DFT results

compound, symmetry, case, functional, remark, result
amorphous SiO2 with 4.1 OH per nm², -, "surface O atom (bonded to Si, and to Mo of the adsorbate; accepting an H bond from O; 0.6 Å below the adsorbate-free surface's top heavy atom) beside the adsorbed product of the step O-H* + O-Mo(NtBu)2(NMe2)* → (O)2Mo(NtBu)2* + HNMe2 (earlier: Mo(NtBu)2(NMe2)2 binds at O-H and loses NMe2 as HNMe2), coverage 0.69 per nm²", PBEsol ΔSCF on r2SCAN+rVV10 geometries, "its lab check passed, but had no case like this; one small patch, and a learned potential made the glass; the surface is metastable, as it has a lower form; the product may have lower forms", "core-level O 1s binding energy (from the vacuum level of the adsorbate-free surface, calibrated to one measured line) 537.31 eV; core-level O 1s binding-energy shift (relative to the substrate's own line) -0.85 eV"
"a rearranged form of bare β-Ga2O3(010), after replacing 2.9 O per nm² by S", -, 1.37 nm² cell, r2SCAN+rVV10, -, mean Bader charge before the modification (surface Ga bonded to 1 S of the added atoms) 1.95 e; mean Bader charge after the modification (surface Ga bonded to 1 S of the added atoms) 1.78 e; mean length of the intact back bonds to O before the modification (surface Ga bonded to 1 S of the added atoms) 2.022 Å; mean length of the intact back bonds to O after the modification (surface Ga bonded to 1 S of the added atoms) 2.012 Å
"non-polar orthorhombic (Pbcn) HfO2 with Si on 12.5% of the cation sites, with the dopants filling adjacent cation planes in turn, normal to the polar phase's a axis", -, "relaxed lattice, Hf28Si4O64 simulation cell", r2SCAN+rVV10, -, effective coordination number of Si 5.2; mean bond length of Si 1.782 Å; effective coordination number of Hf 5.8; mean bond length of Hf 2.077 Å; effective coordination number of O 2.7; mean bond length of O 2.014 Å
the Σ3 (11-1)/(-1-15)[1-10] asymmetric tilt grain boundary in CsCl-type IrAl, -, -, r²SCAN, -, shortest Al-Al distance 2.65 Å; shortest Al-Ir distance 2.47 Å; shortest Ir-Ir distance 2.69 Å
Li2PdIn, F-43m, "averaged over orientations, single crystal with fully diffuse surfaces", PBEsol + a Boltzmann size-effect model, not checked against measurements; its bulk resistivity comes from a calculation that missed its lab check, thin-film resistivity at 295 K (5 nm thick) 16.3 μΩ cm; thin-film resistivity at 295 K (10 nm thick) 12.3 μΩ cm; thin-film resistivity at 295 K (20 nm thick) 10.1 μΩ cm; thin-film resistivity at 295 K (50 nm thick) 8.81 μΩ cm
appearance of Cl⁺ from gaseous LaCl3(PH3) under electron impact (co-products: LaCl2(PH3) + 2 e⁻), -, -, ωB97M-V//ωB97X-D3(BJ), not checked against measurements, thermochemical threshold energy at 0 K 18.51 eV
gaseous Zn(NEt2)2⁺, -, "doublet, cation of: bis(diethylamido)zinc", ωB97X-D3(BJ), -, Hirshfeld charge on the Zn atom 0.58 e; least positive Hirshfeld charge on one diethylamido ligand -0.06 e; most positive Hirshfeld charge on one diethylamido ligand 0.48 e; Hirshfeld spin population on the Zn atom 0.03; lowest Hirshfeld spin population on one diethylamido ligand 0.04; highest Hirshfeld spin population on one diethylamido ligand 0.94
amorphous silicon oxycarbide with 9% C and no H (modelled as Si42C10O64), -, "one NO molecule, at one cell's lowest site, centred 3.12 Å from the nearest atom of the undisturbed glass, closest contact N to O 2.96 Å", PBE0-D3(BJ) on r2SCAN+rVV10 geometries, not checked against measurements; the glass is a bond-switching model; the search can miss sites where the gas takes an electron or reacts, "solution energy (from the free gas, negative if bound) -0.28 eV"
the gas-phase dissociation Ir(EtCp)(C2H4)2 → Ir(C2H4)2 + EtCp, -, -, B2GP-PLYP-D3(BJ)//ωB97X-D3(BJ), not checked against measurements, bond dissociation energy at 0 K 4.11 eV
an adlayer of atomic N on Co/Si-terminated CoSi2(110), -, 1.21 nm² cell, r2SCAN+rVV10//rev-vdW-DF2, "not checked against measurements; the surface itself rearranges; at best metastable in rev-vdW-DF2; may be too high, as it was run without spin; may be far too high, as forms that rebuild the surface were set aside", "mean formation energy per adsorbate (10.7 per nm², against N2(g)) -0.68 eV"
gas-phase reaction Mo(cyclo[CH2CHCHCHCHCHCH])(CO)2 + SiH3OH → MoH(cyclo[CH2CHCHCHCHCHCH])(OSiH3)(CO)2, -, "second reactant: a molecular model of a lone silanol, in its smallest model; surface modeled: silica", PBE0-D3(BJ)//ωB97X-D3(BJ), not checked against measurements, reaction enthalpy at 298 K -62.8 kJ/mol
Sc-substituted wurtzite GaN (33.3% cation-site substitution), -, "(0001) film, -1% biaxial strain, one Ga32Sc16N48 SQS", GGA-PBEsol, not checked against measurements, longitudinal sound speed along c at open circuit 7.12 km/s